Simulation summary

Formula; System; Theory; Remark; Result
S_Zr defect in a free-standing 1T-ZrS2 monolayer; -; HSE; not checked against measurements; "formation energy when neutral (from α-S and hcp Zr) 7.02 eV; E^f(q = 0) at the Zr-rich limit 9.66 eV; E^f(q = 0) at the S-rich limit 1.72 eV"
clean GaN(000-1)-2×2 with Ga adatoms; neutral C atom on N's site, 1.05 nm² cell; r2SCAN+rVV10; the polar slab has an unscreened field; "mean length of the C atom's bonds to the host (in the top atomic layer (a site that bears an adatom)) 1.98 Å; mean length of the C atom's bonds to the host (in the top atomic layer (a threefold site)) 1.88 Å; average C–host bond length for C in the third atomic layer 2.04 Å; mean length of the C atom's bonds to the host (in the fifth atomic layer) 1.98 Å"
diamond cubic silicon; Os_i, charge -1, spin 1/2, about D2d symmetry, nucleus: Si with 4 Si at 2.35 to 2.36 Å, 5.95 Å from the atom with the most spin, mean of 4 alike; DD-PBE0 on HSE06 geometries; -; Voronoi spin population of the atom -0.001 electrons
gas-phase dissociative electron attachment e⁻ + ZrF(NMe2)2 → ZrF(NMe2) + NMe2⁻; -; B2GP-PLYP-D3(BJ)//ωB97X-D3(BJ); "not checked against measurements; a ground state's spin is unsure"; reaction threshold energy from thermochemistry at 0 K 3.71 eV
zinc-blende SiGe; Fe_i, an ordered alloy, charge 0, spin 1, about Td symmetry, nucleus: Ge with 4 Si at 2.40 Å, 4.8 Å from the atom with the most spin, mean of 4 alike; HSE; the isotropic part lacks core polarization; "⁷³Ge hyperfine principal value A1 (ordered by increasing magnitude) 4.21 MHz; intermediate-magnitude principal value of the ⁷³Ge hyperfine tensor 4.56 MHz; principal ⁷³Ge HFCC of greatest magnitude 4.56 MHz"
the intermediate in the aqueous cleavage of the Si-F bond of Si(SiH3)3-F (a cluster model of silicon after a halogen's etch) by OH⁻; "3 further explicit waters, etchant at 1 mol/L, associative path; at this point: adduct"; B3LYP-D4/C-PCM; -; "d(Si–F) for the bond to the leaving group 1.844 Å; new-bond length d(Si–O) 1.866 Å; angle subtended at the central atom by the added group and the leaving group 177 degrees"
amorphous InGaO_x (In/Ga = 1/5); "O atom (neighbours Ga at 1.86 Å (which has 4 O), Ga at 1.87 Å (5 O), Ga at 1.90 Å (4 O); 2.49 Å from the defect) at an O vacancy holding one H (charge +1; as H on metal; the missing O was bonded to 3 Ga; nearest metals Ga at 1.8 Å, Ga at 2.2 Å, Ga at 2.3 Å, Ga at 2.8 Å and Ga at 3.4 Å)"; LAK ΔSCF on r2SCAN geometries; "not checked against measurements; a learned potential made the glass; without the cell's charged background, about 0.2 eV higher per unit of positive charge"; XPS chemical shift ΔEb of the O 1s level relative to its mean in the defect-free film 0.38 eV
a free-standing (-111) film of 5 cation layers cut from monoclinic (P21/c) HfO2; with 2 × (O replaced by NH) on each face per 44 Å² cell; r2SCAN+rVV10; not checked against measurements; "mean d(M–N_4c) at the surface 2.11 Å; mean net Bader charge of surface N coordinated to 4 metal atoms -1.70 e; average bond length of surface NH2 bridging 2 metal atoms 2.29 Å; average net charge from Bader analysis of surface NH2 attached to 2 metal centers -0.62 e; mean d(M–O_3c) at the surface 2.13 Å; mean net Bader charge of surface O coordinated to 3 metal atoms -1.33 e"
Si4O5N2 glass; one Kr atom, at one cell's lowest site, centred 3.15 Å from the nearest atom of the undisturbed glass, closest contact Kr to O 3.20 Å, at rest; r2SCAN+rVV10; a learned potential made the glass; "ω_harm of the guest (highest mode, fixed host) 70 cm⁻¹; 2nd highest harmonic normal-mode frequency of the gas species with the glass network fixed 60 cm⁻¹; 3rd highest harmonic frequency of the guest (host atoms fixed) 50 cm⁻¹"
the reaction SiCl3I* → SiCl3* + I* on Si-terminated Mo3Si(110); -; harmonic transition-state theory on r2SCAN+rVV10//rev-vdW-DF2; "the same calculation in rev-vdW-DF2 missed its lab check on barriers; an adsorbed state has a lower form, perhaps behind a barrier; DFT didn't follow the whole path"; "log10 of the forward rate constant in s⁻¹ at 200 °C 10.5; log10 of the forward rate constant in s⁻¹ at 300 °C 10.8; log10 of the forward rate constant in s⁻¹ at 400 °C 11.1"
gas-phase dissociative ionization e⁻ + SiH3(OPh) → SiH3⁺ + OPh + 2 e⁻; -; PBE0-D3(BJ)//ωB97X-D3(BJ); not checked against measurements; reaction threshold energy from thermochemistry at 0 K 11.93 eV
an adlayer of iPr-dad on Si-terminated NiSi2(111); 1.54 nm² cell, iPr-dad: 1,4-diisopropyl-1,4-diazabutadiene; RPBE//rev-vdW-DF2; not checked against measurements; "average adsorption energy per adsorbate at a coverage of 0.7 nm⁻² (negative if bound) -0.89 eV; average adsorption energy per adsorbate at a coverage of 1.3 nm⁻² (negative if bound) -0.86 eV; average adsorption energy per adsorbate at a coverage of 2.0 nm⁻² (negative if bound) 0.39 eV"
scandium-doped Hf0.5Zr0.5O2 in the polar Pca2_1 phase, Sc on 6.25% of cation sites with compensating V_O on 1.56% of O sites; (111) film at +3% biaxial strain, one quasi-random Hf15Zr15Sc2O63 cell, uniform polarization reversal through the tetragonal structure; r²SCAN; "the same calculation in r2SCAN+rVV10 missed its lab check; real films switch at far lower fields"; "intrinsic coercive field from the maximum slope of the switching path, forward 5.0 MV/cm; intrinsic coercive field for backward switching, from the steepest slope of the energy path 3.3 MV/cm"
beta-ZrF4 (-111); ligand transfer F* + HCl → Cl* + HF, which hands Cl to a top Zr atom (originally bonded to 6 F), 1.80 nm² cell; r2SCAN+rVV10; -; "transition-state Bader charge of the reacting Zr atom 2.87 e; transition-state Bader charge of the reacting F atom -0.69 e; transition-state Bader charge of the reacting H atom 0.55 e; transition-state Bader charge of the reacting Cl atom -0.52 e"
EtSH adsorbed on bare RuO2(110); coverage 0.85 per nm², intact; vdW-DF2; "the same calculation in r2SCAN+rVV10 missed its lab check; at best metastable, as a reacted form is lower in r2SCAN+rVV10"; adsorption energy (negative if bound) -1.51 eV
reaction Ti(CH3C(CH2)CH3)CpCl2* → TiCpCl2* + CH3C(CH2)CH3* on Al-terminated γ-TiAl(110); -; optB88-vdW//rev-vdW-DF2; this method puts whole depositions too far uphill; energy of reaction with all species adsorbed separately -0.95 eV
Ga-substituted Pbca ZrO2 (antipolar orthorhombic), Ga/(all cations) = 12.5%, compensating O vacancy site fraction = 3.12%; stress-free, one quasi-random Zr28Ga4O62 cell; r2SCAN+rVV10; -; "effective CN of Ga 5.5; mean interatomic distance from Ga to its bonded neighbors 2.006 Å; effective CN of Zr 6.6; mean interatomic distance from Zr to its bonded neighbors 2.138 Å; effective CN of O 3.3; mean interatomic distance from O to its bonded neighbors 2.119 Å"
dissociative electron ionisation of an isolated ReO2Cl molecule into ReO2⁺, atomic chlorine and 2 outgoing electrons; -; ωB97M-V//ωB97X-D3(BJ); "not checked against measurements; a ground state's spin is unsure"; reaction threshold energy from thermochemistry at 0 K 14.12 eV
cyclo[C(CH2CH2)CHCHCHCH](ads) + O(ads) → cyclo[C(CHCH2)CHCHCHCH](ads) + OH(ads) on Ru(10-11); -; harmonic transition-state theory on optB88-vdW//rev-vdW-DF2; "the same calculation in rev-vdW-DF2 missed its lab check on barriers; only an estimate, as no saddle converged"; "log10 of the forward rate constant in s⁻¹ at 200 °C, per site at unit coverages 2.1; log10 of the forward rate constant in s⁻¹ at 300 °C, per site at unit coverages 4.0; log10 of the forward rate constant in s⁻¹ at 400 °C, per site at unit coverages 5.4; 300 °C reverse rate constant per site at unit coverages, log10(k/s⁻¹) 2.0"
gaseous Ag(allyl); name: (allyl)silver; ωB97M-V//ωB97X-D3(BJ); not checked against measurements; "vertical ionization energy 7.42 eV; adiabatic ionization potential 6.96 eV; vertical first electron affinity 0.61 eV; adiabatic EA 0.73 eV; VDE (anion) 0.75 eV"
bare W(110); inhibitor layer of HCOOH (bound by HCOOH → CHO2* + ½ H2), 1.48 nm² cell; r2SCAN+rVV10; this method missed its lab check on layers' densities and losses; "incremental reaction energy per molecule from 4.7 to 6.1 molecules per nm² -2.53 eV; incremental reaction energy per molecule from 6.1 to 6.7 molecules per nm² -2.16 eV"
a-InGaZnO (In:Ga:Zn = 2:1:1); "O atom (bonded to 2 In, 1 Ga and 1 Zn; 2.87 Å from the defect) at an O vacancy (charge +2; the missing O was bonded to 2 In and 2 Zn; nearest metals Zn at 2.2 Å, Zn at 2.4 Å, In at 2.5 Å, In at 2.7 Å and Ga at 2.9 Å)"; r²SCAN; "such values missed their lab check; a learned potential made the glass; includes a lasting rearrangement of the glass"; "¹⁷O C_Q 2.43 MHz; asymmetry parameter of the nuclear quadrupole interaction 0.59"
amorphous SiO2 with an orthorhombic HfO2(100) overlayer; "O atom (bonded to 2 Si at 1.60 to 1.63 Å with an angle of 138°; 2.0 Å into the amorphous SiO2 from the interface) in a stack"; HSE06 ΔSCF; "atoms' shifts narrowly missed their lab check; one small model of the interface; includes this model's interface dipole"; O 1s core-level shift relative to the mean binding energy inside orthorhombic HfO2 1.02 eV
reduced-density amorphous InGaZnO4 (ρ = 5.24 g cm⁻³); "O atom (bonded to 3 In and 1 Ga; 3.30 Å from the defect) at an O vacancy (charge 0; the missing O was bonded to 2 Ga and 1 Zn; nearest metals Zn at 1.5 Å, Ga at 1.5 Å, Ga at 2.6 Å, In at 3.3 Å and In at 3.8 Å)"; r²SCAN; "not checked against measurements; a learned potential made the glass; includes a lasting rearrangement of the glass; with the core hole its sign may differ"; "ΔEB(O 1s, initial state) with respect to the pristine-film O average 0.27 eV; ΔEB(O 1s, initial state) with respect to the same site in the defect-free cell -0.09 eV"